We ran a calculation of the electrons' pair interaction (RPA screening on LDA's bands) on 1T-TiTe2 (P-3m1) and found that its screened Coulomb repulsion μ is 0.31.